When an O vacancy in amorphous In-Ga oxide (In:Ga = 1:5) (mean over 15 sites with 3 Ga around the O site) is calculated with HSE06 (remark: a learned potential made the glass; not checked against measurements; the RPA puts such levels lower in energy), the transition level below conduction band (+2/0) is -0.04 eV.
When one F atom replacing one O atom in a-InGaZnO4 cooled at a rate of 3 K ps⁻¹ (O site with Ga–O = 1.82 Å, Zn–O = 1.91 Å and In–O = 2.07 Å before defect formation) is calculated with DD-PBE0 (remark: a learned potential made the glass; not checked against measurements; one site in one model; one of its charges may have a lower form; the ion has left its site, so it's more like an interstitial near a neutral vacancy; includes a lasting rearrangement of the glass), the transition level below conduction band (+1/-1) is -0.10 eV.